We ran r2SCAN+rVV10 on a free-standing (100) slab of tetragonal (P42/nmc) HfO<sub>2</sub> with 8 cation layers (hkl in the 3.6 × 3.6 × 5.2 Å cell setting, 3 NH<sub>3</sub>/37 Å² adsorbed on each face) (remark: not checked against measurements; some molecules are loosely bound and turn easily; sensitive to the arrangement of H) and found that its effective coordination number in cation layer 1 (counted from the face with the higher vacuum level) is 6.3, its effective coordination number in cation layer 2 (counted from the face with the higher vacuum level) is 7.0, its effective coordination number in cation layer 3 (counted from the face with the higher vacuum level) is 6.8, its effective coordination number in cation layer 4 (counted from the face with the higher vacuum level) is 6.8, its effective coordination number in cation layer 5 (counted from the face with the higher vacuum level) is 6.8 and its effective coordination number in cation layer 6 (counted from the face with the higher vacuum level) is 6.6.

We ran r2SCAN ΔSCF on r2SCAN+rVV10 geometries on a C atom (bonded to H, 2 C and Y; one of 12 alike) of intact adsorbed Y(MeCp)3 on α-cristobalite SiO<sub>2</sub>(101) surface with 4.9 single silanol groups per nm² (0.61 nm⁻² coverage) (remark: its lab check passed, but had no case like this) and found that its core-level C 1s binding energy (from the vacuum level of the adsorbate-free surface, calibrated to one measured line) is 288.95 eV.